First-principles data

Ti4C3N (space group #221) was studied in r2SCAN, where its E_form equals -1.26 eV atom⁻¹.
LiO2 (space group C2/m) was studied in optB86b-vdW, where its E_form equals -0.94 eV atom⁻¹.
Li2PdH4 (space group #139) was studied in r2SCAN+rVV10, where its E_form equals -0.34 eV atom⁻¹.
Within r2SCAN, SrIrSi3 (space group #107) is found to have an E_form of -0.65 eV atom⁻¹.
Within r2SCAN, KTiSbO5 (space group #9) is found to have an E_form of -2.21 eV atom⁻¹.
Within PBEsol, Be2Br3F (space group #162) is found to have an E_form of -1.55 eV atom⁻¹.
Within r2SCAN+D4, L-SbOF is found to have an E_form of -1.93 eV atom⁻¹.
Within r2SCAN+rVV10, ZrSn (space group F-43m) is found to have an E_form of 0.56 eV atom⁻¹.
Within r2SCAN+rVV10, Na3TeCl (space group #221) is found to have an E_form of -1.39 eV atom⁻¹.
Within PBEsol, Sc2Ta4O2Se11 (space group #2) is found to have an E_form of -1.25 eV atom⁻¹.
Within optB86b-vdW, Ge3As4 (space group #121) is found to have an E_form of 0.01 eV atom⁻¹.
Y2RhIr (space group #225) was studied in PBEsol, where its E_form equals -0.80 eV atom⁻¹.
Within HSE06, CsZnPO4 (space group #33) is found to have an E_form of -2.23 eV atom⁻¹.
Within r2SCAN, LaAcAl2O6 (space group Pmma) is found to have an E_form of -3.60 eV atom⁻¹.
Within r2SCAN+rVV10, SnTe (space group #194) is found to have an E_form of -0.25 eV atom⁻¹. Measurements on SnTe (Fm-3m) find a formation enthalpy of -61.3 kJ/mol (298 K).
Within r2SCAN+rVV10, NaCaCu2O4 (space group Amm2) is found to have an E_form of -1.56 eV atom⁻¹.
Within r2SCAN+rVV10, Sc2(CN2)3 (space group C2/m) is found to have an E_form of -0.81 eV atom⁻¹.
Within r2SCAN+rVV10, Ba2NBr (space group #166) is found to have an E_form of -1.50 eV atom⁻¹.
Within r2SCAN+rVV10, AgCrSe2 (space group #160) is found to have an E_form of -0.57 eV atom⁻¹.
PSBr (space group #14) was studied in r2SCAN+D4, where its E_form equals -0.28 eV atom⁻¹.
LiBeBN2 (space group #8) was studied in r2SCAN, where its E_form equals -1.09 eV atom⁻¹.
ZrGeAs (space group #129) was studied in PBEsol, where its E_form equals -0.82 eV atom⁻¹.
CaZrF6 (space group #2) was studied in r2SCAN, where its E_form equals -4.14 eV atom⁻¹.
Na2AgBiBr6 (space group #146) was studied in r2SCAN+rVV10, where its E_form equals -1.12 eV atom⁻¹.